Calculated properties

crystal	symmetry	system	functional	length of lattice vector a [angstrom]	c lattice constant [angstrom]	density [g/cc]	mean nearest-neighbour distance [angstrom]	shortest Sb–neighbor distance in the first coordination shell [angstrom]	first-shell Sb bond distance (max.) [angstrom]
Bi2SbTe3	P-3m1	under biaxial strain of -2.4% in the (0001) plane	DFT (r2SCAN)	4.642	10.57	7.771	3.195	3.172	3.172